A15 Mo(001) surface, 5.6 Å thick / MS0 (remark: doubtful: it includes the strain energy of another functional's geometry) / surface energy per unit area: 3.22 J m⁻²; vs expt.: Mo (Im-3m): mean surface energy 2.6 J/m²
Ta-Mo-Fe compound Ta2MoFe (Fm-3m, cubic), (110) slab, 4.4 Å thick / DFT-LDA (remark: doubtful: it includes the strain energy of another functional's geometry) / surface energy per unit area: 2.87 J m⁻²
hexagonal Be3N2(10-10) surface, 4.9 Å thick / PET-OMat-S (machine-learned potential) / surface energy per unit area: 1.58 J m⁻²
Mg2Rh3In (P4/mmm), (110) surface, 6.6 Å film / PET-OMat-S (machine-learned potential) / surface energy per unit area: 1.41 J m⁻²